{"formula": "AgGe2SiP4", "sg": "Fmm2", "xc": "r2SCAN", "colour CIELAB (L*)": 67, "colour CIELAB (a*)": 1, "colour CIELAB (b*)": -2, "colour CIELAB (C*)": 3}
{"formula": "CsAcCoO4", "sg": "P2_1/m", "xc": "r2SCAN+U shifted to the HSE06 gap", "refractive index at long wavelengths": 1.89, "electronic permittivity": 3.59, "refractive index at 589 nm": 1.97, "birefringence at long wavelengths": 0.111, "birefringence at 589 nm": 0.133, "Abbe number": 14}
{"formula": "Dy12C6I17", "sg": "C2/c", "xc": "r2SCAN+rVV10", "electrons per atom (filled shells, Dy 5d)": 2.1, "electrons per atom (filled shells, C 2p)": 3.2, "electrons per atom (filled shells, I 5p)": 5.2, "band centre from the valence band top (filled shells, I 5p) [eV]": -4.27}
{"formula": "Li2EuScF8", "sg": "I-4", "xc": "r2SCAN", "calculated least direct gap [eV]": 1.06}
{"formula": "AgSe2O5", "sg": "C2/c", "xc": "r2SCAN+rVV10 shifted to the HSE06 gap", "refractive index at 589 nm (along c)": 1.28, "refractive index at 589 nm (perpendicular to the bc plane)": 2.06, "refractive index at 589 nm (along b)": 2.22}
{"formula": "Rb2TlMgF5", "sg": "Immm", "xc": "HSE06", "calculated least direct gap [eV]": 6.12, "calculated band gap with spin-orbit coupling [eV]": 5.47, "calculated least direct gap with spin-orbit coupling [eV]": 5.87}
{"formula": "Sc4Ru2Sn5", "sg": "P2/m", "xc": "r2SCAN", "formation energy [eV/atom]": -0.53}
{"formula": "CuV2Se4", "sg": "Pm", "xc": "r2SCAN", "nearest neighbours (Cu–Se) [Å]": 2.33, "nearest neighbours (V–Se) [Å]": 2.42}
{"formula": "Pm2Br5", "sg": "P2_1/m", "xc": "r2SCAN+rVV10", "nearest neighbours (Pm–Br) [Å]": 2.92}
{"formula": "BaYBSe4", "sg": "P2_1/m", "xc": "r2SCAN+rVV10", "electron mass (along b) [m_e]": 0.54, "electron mass (at 9° from [10−1]) [m_e]": 0.63, "electron mass (at 21° from the normal to the bc plane) [m_e]": 1.7}
{"formula": "BaSrInSn", "sg": "Amm2", "xc": "r2SCAN", "interband ε2 (0.5 eV)": 6.0, "interband ε2 (0.75 eV)": 6.6, "interband ε2 (1 eV)": 13, "interband ε2 (1.25 eV)": 13, "interband ε2 (1.5 eV)": 13, "interband ε2 (2 eV)": 16}
{"formula": "BaRu2Sn2B", "sg": "P4/mmm", "xc": "r2SCAN", "formation energy [eV/atom]": -0.38}
{"formula": "Hg5Sb2Br5", "sg": "P-1", "xc": "r2SCAN+rVV10", "mean Bader charge (Hg) [e]": 0.21, "mean Bader charge (Sb) [e]": 0.75, "mean Bader charge (Br) [e]": -0.51}
{"formula": "Ac2Al3Si", "sg": "Pmm2", "xc": "r2SCAN", "mean interband ε2 from 800 to 2500 nm": 20}
{"formula": "La5Ru2Pt2", "sg": "Cmce", "xc": "r2SCAN", "field gradient Vzz (Ru) [×10²¹ V/m²]": -6.50, "field gradient's asymmetry (Ru)": 0.17, "quadrupole coupling size (Ru) [MHz]": 72.3, "highest NQR line (Ru) [MHz]": 21.6}
{"formula": "CuInF5", "sg": "C2/c", "xc": "r2SCAN", "energy above hull [meV/atom]": 33, "cohesive energy [eV/atom]": 3.88, "density [g/cm³]": 4.86}
{"formula": "YBi2TaO8", "sg": "Cmmm", "xc": "r2SCAN", "states at Fermi level with spin-orbit coupling [per eV per atom]": 0.23}
{"formula": "Ti6PdGaN2", "sg": "Fm-3m", "xc": "r2SCAN", "states at the Fermi level per eV per atom of its element (Ti 3d)": 1.18, "states at the Fermi level per eV per atom of its element (Pd 4d)": 0.36, "states at the Fermi level per eV per atom of its element (Ga 4s)": 0.003, "states at the Fermi level per eV per atom of its element (Ga 4p)": 0.058, "states at the Fermi level per eV per atom of its element (N 2p)": 0.030}
{"formula": "BaPt5Si12", "sg": "C2/m", "xc": "r2SCAN", "field gradient Vzz (Ba) [×10²¹ V/m²]": 5.40, "field gradient's asymmetry (Ba)": 0.07, "quadrupole coupling size (Ba) [MHz]": 30.8, "highest NQR line (Ba) [MHz]": 15.4}
{"formula": "Lu2Ta2O7", "sg": "Fd-3m", "xc": "r2SCAN", "permittivity at 633 nm (ε1)": 0.77, "permittivity at 633 nm (ε2)": 3.3}
{"formula": "bismuth diselenide", "sg": "P1", "xc": "r2SCAN+rVV10", "formation energy [eV/atom]": -0.26}
{"formula": "NaYPu2S4", "sg": "P2/m", "xc": "r2SCAN", "net magnetic moment [μB/atom]": 0.00}
{"formula": "La2RhTl8", "sg": "P4/mmm", "xc": "r2SCAN", "calculated band gap with spin-orbit coupling [eV]": 0.00}
{"formula": "Ta2S3", "sg": "P2_1/m", "xc": "r2SCAN", "elastic constant (C46) [GPa]": 17.4}
{"formula": "Mn3O2F4", "sg": "P-1", "xc": "r2SCAN+U", "other spins edge below the valence band top [eV]": 1.60, "other spins edge above the conduction band bottom [eV]": 2.54}
{"formula": "ZrAu2Zn3", "sg": "P6/mmm", "xc": "r2SCAN", "colour CIELAB (L*)": 76, "colour CIELAB (a*)": -1, "colour CIELAB (b*)": 6, "colour CIELAB (C*)": 6}
{"formula": "PtGeF6", "sg": "C2/m", "xc": "r2SCAN+rVV10", "elastic constant (C44) [GPa]": 36.1, "elastic constant (C55) [GPa]": 16.8, "elastic constant (C66) [GPa]": 15.4, "elastic constant (C15) [GPa]": -3.0, "elastic constant (C25) [GPa]": -13.4, "elastic constant (C35) [GPa]": -11.8}
{"formula": "Tl3ErSc2Te6", "sg": "C2/m", "xc": "r2SCAN+rVV10 shifted to the HSE06 gap", "refractive index at long wavelengths": 3.15, "electronic permittivity": 9.91, "refractive index at 589 nm": 3.88, "birefringence at long wavelengths": 0.109, "birefringence at 589 nm": 0.086, "onset of direct absorption at 1 per μm [eV]": 1.77}
{"formula": "Au2F5", "sg": "C2/c", "xc": "r2SCAN", "sizes of spin moments (with spin-orbit coupling, Au) [μB]": 0.19}
{"formula": "(NH4)2ReCl6", "sg": "Fm-3m", "xc": "r2SCAN+rVV10", "electrons per atom (filled shells, N 2p)": 4.2, "band centre from the valence band top (filled shells, N 2p) [eV]": -8.81, "electrons per atom (filled shells, H 1s)": 0.4, "band centre from the valence band top (filled shells, H 1s) [eV]": -8.81, "electrons per atom (filled shells, Re 5d)": 4.9, "band centre from the valence band top (filled shells, Re 5d) [eV]": -3.14}
{"formula": "nickel monoaluminide", "sg": "C2/m", "xc": "r2SCAN", "states at the Fermi level per eV per atom of its element (Ni 3d)": 0.44, "states at the Fermi level per eV per atom of its element (Al 3p)": 0.20}
{"formula": "Fe14GaSi", "sg": "P4/mmm", "xc": "r2SCAN", "mean Bader charge (Fe) [e]": 0.03, "mean Bader charge (Ga) [e]": -0.09, "mean Bader charge (Si) [e]": -0.38}